Computed values

formula; system; theory; remark; result
Mo deposition on the (110) face of Mo via thermal ALD half-cycles of Mo(acac)3 and N₂H₄; doses: 10 Pa for 2 s then 100 Pa for 10 s, with 5 s purges, acac: acetylacetonate; a mean-field microkinetic model on r2SCAN+rVV10//rev-vdW-DF2 (worse than guessing on published processes); "this model missed its lab check; the precursor already loosens a ligand as it lands; the model has no sink for the precursor's carbon, so any that stays limits growth; saturation is unsure, as dense layers rebuild the surface; no growth of Mo, with solid MoN favoured; that may be false, as this functional puts deposition too far uphill; not yet steady"; net Mo growth per cycle at 100 °C 0.00 atoms/nm²
three-step thermal Mo₃Si ALD on Si-terminated Mo₃Si(110) (pulse sequence Mo(N(CH₃)₂)4 → SiHCl₃ → H₂); doses: 10 Pa for 2 s then 100 Pa for 10 s then 100 Pa for 10 s, with 5 s purges; a mean-field microkinetic model on r2SCAN+rVV10//rev-vdW-DF2 (worse than guessing on published processes); "this model missed its lab check; growth from the precursor alone may be false; the model has no sink for the precursor's carbon, so any that stays limits growth; some by-products' volatility is assumed; saturation is unsure, as dense layers rebuild the surface; self-limited growth, off the film's composition; the precursor alone deposits more if its residues can form a compound; growth that counts as self-limited may still rise with the dose"; "net Mo growth per cycle at 300 °C 18 atoms/nm²; net Si growth per cycle at 300 °C 37 atoms/nm²; net Mo growth per cycle at 400 °C 6.9 atoms/nm²; net Si growth per cycle at 400 °C 14 atoms/nm²"
thermal ALD of MoSi2 on Si-terminated tetragonal MoSi2(112) from Mo(N(CH3)2)4, then SiH3N(CH3)2; doses: 10 Pa for 2 s then 100 Pa for 10 s, with 5 s purges; a mean-field microkinetic model on RPBE//rev-vdW-DF2 (worse than guessing on published processes); "this model missed its lab check; growth from the precursor alone may be false; the model has no sink for the precursor's carbon, so any that stays limits growth; saturation is unsure, as dense layers rebuild the surface; no growth of MoSi2; that may be false, as this functional puts deposition too far uphill"; "net Mo growth per cycle at 400 °C 0.00 atoms/nm²; net Si growth per cycle at 400 °C 0.00 atoms/nm²"